Ca$_2$PdAu [Fm$\bar{3}$m, No. 225], +1% biaxial strain in the (110) plane, other dimensions held by MS2 → electronic DOS in a window of about ±0.2 eV centered on the Fermi energy 0.438 states/eV per atom, mean Fermi velocity ⟨v$_F$⟩ 7.246 10⁵ m/s, energy difference ΔE with respect to the unstrained lattice 1.777 meV/atom, mean in-plane normal stress in the tension-positive convention 1.190 GPa
TiNi$_2$Al [P4/mmm, No. 123] by mBEEF → electronic DOS in a window of about ±0.2 eV centered on the Fermi energy 0.745 states/eV per atom, mean Fermi velocity ⟨v$_F$⟩ 3.830 10⁵ m/s
GaAlTe$_3$ [R32, No. 155] by DFT (LDA) → electronic DOS in a window of about ±0.2 eV centered on the Fermi energy 0.131 states/eV per atom
BaYCu$_2$Ge$_2$ [P$\bar{3}$m1, No. 164] by HSE12+SOC → electronic DOS in a window of about ±0.2 eV centered on the Fermi energy 0.339 states/eV per atom
TaNb$_3$Ni$_2$ [Amm2, No. 38], -2.4% biaxial strain in the (100) plane by DFT (LDA) → electronic DOS in a window of about ±0.2 eV centered on the Fermi energy 0.847 states/eV per atom
Zn$_2$NH [R$\bar{3}$m, No. 166] by vdW-DF3-opt1 → electronic DOS in a window of about ±0.2 eV centered on the Fermi energy 0.177 states/eV per atom, mean Fermi velocity ⟨v$_F$⟩ 3.815 10⁵ m/s
ZrNi$_2$Si$_2$ [I4/mmm, No. 139], +0.75% uniaxial strain along [001] by DFT-r2SCAN → electronic DOS in a window of about ±0.2 eV centered on the Fermi energy 0.565 states/eV per atom, ħω_p (directional average) 5.319 eV, basal-plane Drude plasma energy ħω_p 4.600 eV, Drude ħω_p (c-axis component) 6.523 eV, product of resistivity and electron mean free path, averaged over directions 9.652 10⁻¹⁶ Ω m², ab-plane ρ × λ 11.82 10⁻¹⁶ Ω m²
CuZn$_3$Te$_4$ [P$\bar{4}$3m, No. 215], +1% biaxial strain in the (110) plane by DFT (LDA) → electronic DOS in a window of about ±0.2 eV centered on the Fermi energy 0.465 states/eV per atom, energy difference ΔE with respect to the unstrained lattice 1.388 meV/atom, mean in-plane normal stress in the tension-positive convention 0.814 GPa